## OH-terminated amorphous HfO2 (6.7 OH nm⁻²), reaction O-H* + Hf(NO3)4 → O-Hf(NO3)3* + HNO3 at a full inhibitor layer of (dimethylamino)trimethylsilane (bound by SiMe3(NMe2) + H* → SiC3H9* + C2H7N; 2.5 per nm²), 1.19 nm² of surface per supercell
rev-vdW-DF2//r2SCAN+rVV10 results
remark: not checked against measurements; one patch of a glass that a learned potential made
E(separated products) − E(separated reactants): -0.38 eV

## amorphous SiO2 with 4.1 OH per nm², reaction O-[C3H9Si]* + Co(iPr-amd)2 → O-Co(iPr-amd)* + [C3H9Si]iPr-amd (Co(iPr-amd)2 = bis(N,N'-diisopropylacetamidinato)cobalt) at a full inhibitor layer of (dimethylamino)trimethylsilane (bound by SiMe3(NMe2) + H* → SiC3H9* + C2H7N; 2.8 per nm²), 1.45 nm² cell
r2SCAN+rVV10 results
remark: not checked against measurements; one patch of a glass that a learned potential made; the slab has a lower form
reaction energy before product desorption, relative to the separated reactants: 1.57 eV